| compound | space group | method | remark | highest phonon wavenumber at q = 0 (without LO–TO splitting) [1/cm] |
|---|---|---|---|---|
| MgAlPO5 | P21/c | PET-OMat-S (machine-learned potential) | without LO-TO splitting | 1140 |
| HfTi2VO8 | Cm | SevenNet-0+D3(BJ) (machine-learned potential) | without LO-TO splitting | 798 |